At the DFT (LDA) level, perovskite-phase SrTiO$_3$ with La occupying 2 of the Sr sites and Sc occupying 2 of the Ti sites in 8 formula units (one SQS supercell, lattice and ions fully relaxed) (remark: not checked against measurements) shows an E − 0.75 E(perovskite SrTiO$_3$) − 0.25 E(perovskite LaScO$_3$) of 56.2 meV per formula unit.
According to scalar-relativistic PBE0, a two-atom system of uncharged Sc and Bi in free space (lowest-lying state found, measured from the free-atom dissociation limit) (remark: not checked against measurements) has an E$_{int}$ at R = 0.3 Å of 9833.4 eV, an E$_{int}$ at R = 0.35 Å of 6603.2 eV, an E$_{int}$ at R = 0.4 Å of 4542.3 eV, an E$_{int}$ at R = 0.45 Å of 3221.6 eV, an E$_{int}$ at R = 0.5 Å of 2355.7 eV and an E$_{int}$ at R = 0.6 Å of 1329.3 eV.
At the DFT (PBEsol) level, the Σ51(117) symmetric tilt grain boundary with a [1$\bar{1}$0] rotation axis in fcc Ir (remark: not checked against measurements) shows a work of separation, W$_{sep}$ of 5.06 J/m².
According to HSE06 on r2SCAN geometries, an O atom (bonded to 4 In; 3.70 Å from the defect) at interstitial H (charge +1; as a hydroxyl; nearest metals Zn at 2.4 Å, In at 2.5 Å, In at 2.6 Å, In at 2.7 Å and In at 2.7 Å) in amorphous In-Ga-Zn oxide (In:Ga:Zn = 4:1:1) (remark: such values missed their lab check; a learned potential made the glass) has a ¹⁷O quadrupole coupling C_Q (eQV_zz/h) of 2.01 MHz.
At the r2SCAN-D4/SMD//B3LYP-D4 level, Ge–H bond oxidation in GeH(GeH$_3$)$_2$-H (germanium cluster model) by aqueous H$_2$O$_2$ (one-step oxidation pathway at c$_{etchant}$ = 1 M, model with 3 additional explicit H₂O) (remark: this method missed its lab check) shows a Gibbs free energy of the reactant complex relative to the separated reactants at 25 °C of 27.9 kJ mol⁻¹, a G(TS) − G(separated reactants) at 25 °C for the step that forms Ge–O and H–O, breaks Ge–H and O–O and transfers 4 H of 85.6 kJ mol⁻¹ and a free energy of the product complex with respect to the isolated reactants at 25 °C of -336.5 kJ mol⁻¹.
At the PBEsol on r2SCAN geometries level, a substitutional Al impurity at the Si site (Al$_{\mathrm{Si}}$) in C2 Si1 Ti3 (P6$_3$/mmc) (remark: not checked against measurements) shows an Al impurity formation energy, referenced to bulk Al and bulk Si of 0.51 eV.
At the r2SCAN+rVV10 level, the reaction Mn(hfac)* + Cl* + Hhfac(g) → Mn(hfac)2* + HCl(g) at a top Mn atom (originally bonded to 5 Cl) on MnCl2(10-14) (1.58 nm² cell) (remark: not checked against measurements) shows a ligand uptake energy (negative = exothermic) of -0.08 eV.
At the RPBE on rescaled rev-vdW-DF2 geometries level, one bromine atom incorporated on the silicon sublattice in the outermost plane of the silicon-terminated (110) face of Mo$_3$Si (Br shifts off the site during geometry optimization) (remark: the same calculation in rev-vdW-DF2 missed its lab check on pure metals) shows a reaction energy for substituting Br for Si, consuming HBr(g) and yielding ½ H$_2$(g) and Si(s) of 0.66 eV and an E$_{seg}$ (vs. equivalent site 3.2 Å deep, negative when this site is preferred) of -5.14 eV.
According to PBEsol ΔSCF on r2SCAN+rVV10 geometries, an Al atom (bonded to 3 C, and to O of the surface) of intact adsorbed AlMe3 on amorphous InGaZnO$_4$ with a surface OH density of 6.9 nm⁻² (adsorbate coverage of 0.86 per nm²) (remark: not checked against measurements; one small patch, and a learned potential made the glass; the surface is metastable, as it has a lower form; at best metastable, as a reacted form is lower) has a core-level shift (CLS) of Al 2p3/2 relative to aluminum coordinated to 3 C in the free AlMe3 molecule of -2.42 eV.
According to DFT (r2SCAN), monoclinic P21/c Hf$_{0.5}$Zr$_{0.5}$O$_2$ doped with 6.25% Ge on the cation sites (epitaxially strained to the (111) plane of the polar phase at 0% biaxial strain, in its own lowest-energy orientation, single Hf$_{15}$Zr$_{15}$Ge$_2$O$_{64}$ SQS) (remark: not checked against measurements; the monoclinic phase is strongly distorted) has a shortest cell edge in the pseudocubic setting of 5.070 Å, an intermediate-length cell edge in the pseudocubic setting of 5.172 Å and a pseudocubic long-axis length of 5.409 Å.
According to CCSD(T)//ωB97X-D3(BJ), the gas-phase dissociative electron attachment e⁻ + YF2 → YF⁻ + F (remark: not checked against measurements) has a thermochemical threshold E$_{th}$(0 K) of 5.93 eV.
At the DFT (r2SCAN) level, an O atom (bonded to 3 Ga; 3.01 Å from the defect) at interstitial H (charge -1; as a hydroxyl; nearest metals Ga at 2.5 Å, Ga at 2.6 Å, Ga at 2.6 Å, Ga at 2.7 Å and Ga at 3.0 Å) in amorphous Ga$_2$O$_3$ (remark: such values missed their lab check; a learned potential made the glass; metals trap two of the electrons, and in HSE06 such forms are almost never as stable as charge +1) shows a ¹⁷O quadrupole coupling C_Q (eQV_zz/h) of 6.94 MHz and an EFG asymmetry parameter η of 0.39.
According to r2SCAN+rVV10, a slab of hexagonal wurtzite Al$_{0.67}$Sc$_{0.33}$N(0001) in contact on both sides with the (0001) surface of short-circuited titanium electrodes (8 cation planes thick, ordered alloy with zigzag chains of the rarer cation, hcp Ti strained to fit the film, single domain, at the interface that the polarization points away from) (remark: not checked against measurements; an electrode reconstructed; an interface reacted) has a number of contacts from film N to electrode Ti, normalized by interface area of 54.3 per nm², a shortest N(film)–Ti(electrode) distance of 1.97 Å, an average N–Ti contact length (N in the film, Ti in the electrode) of 2.08 Å, a number of contacts from film Al to electrode Ti, normalized by interface area of 21.7 per nm², a shortest Al(film)–Ti(electrode) distance of 2.55 Å and an average Al–Ti contact length (Al in the film, Ti in the electrode) of 2.81 Å.
At the PBEsol + Boltzmann transport with a constant mean free path level, BaPd5 (P6/mmm) (r2SCAN structure) (remark: not checked against measurements) shows an orbital contribution to the transverse MR ratio (3-axis avg., B·λ = 100 T·nm) of 2.1 %, an orbital contribution to the transverse MR ratio (3-axis avg., B·λ = 1000 T·nm) of 45 %, a longitudinal orbital MR ratio [ρ(B) − ρ(0)]/ρ(0) at Bℓ = 100 T nm, three-axis mean of 1.0 % and a longitudinal orbital MR ratio [ρ(B) − ρ(0)]/ρ(0) at Bℓ = 1000 T nm, three-axis mean of 17 %.
At the DLPNO-CCSD(T)/CBS//B3LYP-D4 plus ωB97M-V/SMD solvation with no outer waters and a literature proton hydration energy level, HSO$_4$⁻ = SO$_4$²⁻ + H⁺ in water (ligand, in any protonation state: sulfate) (remark: the same calculation in ωB97M-V/SMD missed its lab check; the method's mean absolute error on like measurements is 3.2 log units) shows an acid dissociation exponent at 25 °C of 8.7.
According to r2SCAN-D4/SMD//B3LYP-D4, the aqueous cleavage of the Sn-O bond of Sn(CH3)(OH)2-OSn(OH)2CH3 (a cluster model of a tin-oxo resist) by two HF (reactants plus 3 explicit H2O, preformed etchant complex conc. 1 M, incoming group attaches to the metal first) (remark: this method missed its lab check; in ωB97M-V/SMD it lies below a neighboring minimum, so is no barrier from that side; includes the metal's uptake of water; the metal may hold too few waters; forms with a further bridge, which can be much lower, were left out) has a relative Gibbs energy of TS2 (2 H transfers, 25 °C, separated reactants = 0) of -38.4 kJ mol⁻¹.
According to hybrid DFT (HSE06), Rh1 Sc1 Si2 (Pnma) (r²SCAN geometry, b < a < c setting) has an average Fermi velocity of 5.78 ×10⁵ m/s.
At the DFT (r2SCAN) level, a Ga atom (bonded to 4 O; 2.49 Å from the defect) at interstitial H (charge -1; as H on metal; nearest metals Ga at 1.6 Å, Zn at 1.7 Å, Ga at 2.5 Å, Ga at 3.0 Å and In at 3.0 Å) in amorphous multicomponent oxide with In, Ga and Zn cations in a mole ratio of 2:3:1 (remark: such values missed their lab check; a learned potential made the glass; usually not the lowest form at this charge; includes a lasting rearrangement of the glass; the sign means little, as η is near 1) shows a ⁷¹Ga quadrupolar coupling constant C_Q of -20.6 MHz and an EFG asymmetry parameter η of 0.93.
At the CCSD(T)//ωB97X-D3(BJ) level, the gas-phase ion-pair formation e⁻ + MoO2H2 → MoO2H⁺ (rearranged) + H⁻ + e⁻ (remark: not checked against measurements; some of this molecule's thresholds have a large triples correction) shows a thermochemical threshold E$_{th}$(0 K) of 10.49 eV.
According to r2SCAN on r2SCAN+rVV10 geometries, a Si atom (in SiH2; bonded to 2 H, and to 2 O of the surface) of reacted SiH2Cl2 (split into SiH2 (on O) and 2 × Cl (on Zr)) on hydroxylated monoclinic ZrO$_2$ ($\bar{1}$11) facet with 4.5 μ-OH groups per nm² (adsorbate coverage of 0.75 per nm²) (remark: other products may be lower) has a ground-state QTAIM charge of Si of 2.88 e, a Bader charge on Si in the core-hole state, including the charge of the hole of 2.42 e and an adsorbate Bader electron gain in the core-hole state (overstates charge transfer) of 0.45.
According to ωB97M-V//ωB97X-D3(BJ), gaseous Hf(SH)2 (name: bis(sulfanyl)hafnium) has a singlet–triplet electronic energy gap (E$_T$ − E$_S$) of 0.57 eV.
According to r2SCAN+rVV10, TiO$_2$:Bi,Ta (α-PbO$_2$ type, 1 Bi_Ti + 1 Ta_Ti per 8 f.u.) (most stable of the configurations tested, unstressed, P1 space group) (remark: not checked against measurements; the α-PbO2-type cell is partly reconstructed; the α-PbO2-type cell's phonons weren't tested) has a smallest unit cell dimension of 4.664 Å, a second-longest unit-cell edge of 4.999 Å, a largest lattice constant of 5.532 Å, a cell volume per formula unit of 32.20 Å3 and a largest displacement magnitude u$_{max}$ from ideal positions of 0.78 Å.
According to r2SCAN+rVV10, the Al(111)/wz-Al$_{0.67}$Sc$_{0.33}$N(0001)/Al(111) heterostructure under short-circuit conditions (8 cation planes thick, ordered alloy with zigzag chains of the rarer cation, fcc Al strained to fit the film, abrupt single-domain model, with 1/3 N removed for each outermost cation at its top interface, polarized toward the top interface) (remark: the same calculation in HSE06 missed its lab check; an electrode reconstructed) has an n-type SBH (polarization away from the interface) of 0.87 eV, an electron SBH at the interface on the head side of the polarization vector of 0.53 eV, a Schottky barrier for holes Φ$_{Bp}$ (P away from the contact) of 2.36 eV and a φ$_{Bp}$ at the interface where P points from the film into the electrode of 2.69 eV.
At the rev-vdW-DF2 level, the reaction 5/9 Al3Sc(s) + AlH(CH3)2(g) → 2/3 Al4C3(s) + 5/9 ScH2(s) + 53/18 H2(g) (remark: this method missed its lab check, putting depositions too far uphill) shows an electronic energy change of the reaction, ΔE of -0.79 eV, a reaction Gibbs energy at 200 °C with all gaseous species at partial pressures of 1 bar of -1.80 eV, a reaction Gibbs energy at 300 °C with all gaseous species at partial pressures of 1 bar of -1.91 eV and a reaction Gibbs energy at 400 °C with all gaseous species at partial pressures of 1 bar of -2.03 eV.
According to r2SCAN+rVV10//rev-vdW-DF2, the reaction Ti(CH3CH(CH3)O)* + H* → Ti* + CH3CH(CH3)OH* on Al-terminated γ-TiAl(110) (remark: this method puts whole depositions too far uphill; the energy of spin polarization is rev-vdW-DF2's; the slab's lower magnetic state isn't used) has a ΔE$_{rxn}$ (species adsorbed separately) of 1.98 eV.
At the hybrid DFT (HSE06) level, B on Si's site next to interstitial H in β-Si3N4 (P63/m) (net spin 1 μB at charge -1 and 0 μB at charge -2, in a metastable form at charge -2) (remark: one charge is never the lowest (negative U); it has rearranged away from the named sites; the pair isn't bound at some charges; such energies were too low in their lab check) shows a vertical emission energy for radiative electron capture at charge state -1 of 0.83 eV, a vertical photoionisation energy for electron release from charge state -2 of 4.63 eV, a vertical emission energy for radiative hole capture at charge state -2 of 1.14 eV and a vertical optical ionization energy, hole to the valence band, initial charge state -1 of 4.93 eV.
At the DFT (r2SCAN) level, a Ga atom (neighbours O at 1.84, 1.86 and 1.92 Å; nearest metal In at 3.00 Å; 1.65 Å from the defect) with the most spin in its sphere at an O vacancy (charge +1; the missing O was bonded to 1 In, 1 Ga and 1 Zn; nearest metals Ga at 1.6 Å, In at 2.3 Å, Zn at 2.6 Å, Ga at 3.4 Å and Zn at 3.5 Å) in amorphous In-Ga-Zn oxide (In:Ga:Zn = 2:1:1) (remark: a learned potential made the glass; this form is never the stable one in HSE06) shows a s contribution to the local spin moment in the PAW sphere of 0.096 electrons, an α minus β p-electron population in the atom's PAW sphere of 0.114 electrons and a n$_d$↑ − n$_d$↓ in the atom's PAW sphere of 0.003 electrons.
At the r2SCAN+rVV10 level, a single Ir adatom on bare NiSi(010), in the setting Pnma, whose b is the shortest axis (remark: the adatom is metastable, as it's lower once it enters or rearranges the surface; the thin slab distorts; the surface is metastable, as it has a lower form) shows a shortest distance to an Si atom at the most stable adsorption site of 2.30 Å, a height above the topmost atom of the clean surface at the most stable adsorption site of 0.48 Å, a Bader charge in the most favourable adsorption site of -1.60 e and an adatom spin moment magnitude (Hirshfeld) at the preferred adsorption site of 0.00 Bohr magnetons.
At the ωB97M-V//ωB97X-D3(BJ) level, gas-phase GeF(NH$_2$) fragmenting into Ge(NH$_2$) and atomic fluorine (remark: not checked against measurements) shows a bond dissociation energy at 0 K of 5.51 eV.
At the rev-vdW-DF2 level, cyclo[CCCHCHCHCH] adsorbed on Ru(10-11) (remark: this method missed its lab check) shows a formation energy relative to CH$_4$(g) and H$_2$(g) of 4.75 eV.
According to HSE06 on r2SCAN geometries, ZnO (P63mc) at a doping level of 2.6×10²¹ cm⁻³ (6.25% substitution of Zn by Ga) (periodic dopants in charge state q = 0, undoped lattice parameters from r2SCAN, w/o SOC) (remark: not checked against measurements) has a dopant-induced energy shift of the lowest-lying state split from the valence-band edge of -0.610 eV, a weight of the lowest split VBM level in the spectral function of 9 %, a change in energy with doping of the next-to-lowest level arising from valence band edge splitting of -0.046 eV and a spectral weight carried by the second-lowest component of the split valence band maximum of 81 %.
According to DFT (r2SCAN), a regular Si-Si bond near the interface of nitrided SiO2 on Si(001) (1.2 Å into the Si from interface 1, total charge 0, reaction: Si-Si + HCl → Si-Cl + H-Si) (remark: one path at one site in one model; not checked against measurements) has a relative energy of the initial state (zero: separated neutral site and HCl gas molecule) of -0.13 eV and a relative energy of the final state (zero: separated neutral site and HCl gas molecule) of -0.12 eV.